DFT results

silver rhodium fluoride (AgRhF5) (space group C2/c), neutral missing F atom (site 1 of 3), 28-site supercell; r2SCAN; mean radial shift ⟨Δr⟩ of the defect's first neighbours (negative if inward): -0.482 Å; largest atomic shift in the host crystal: 1.078 Å